Simulation summary

crystal	system	theory	remark	⁶³Cu anisotropic hyperfine constant b (A∥ = a + 2b) [MHz]
baddeleyite-type HfO<sub>2</sub>	Cu<sub>i</sub>-Ba<sub>Hf</sub>, charge 0, spin 1/2, about C1 symmetry, nucleus: Cu with 4 O at 1.90 to 1.93 Å and 2 Hf at 2.55 to 2.56 Å, part of the defect and with the most spin	PBEsol on HSE06 geometries	transition-metal guests' couplings missed their lab check; the orbital term is left out, and may be large	-199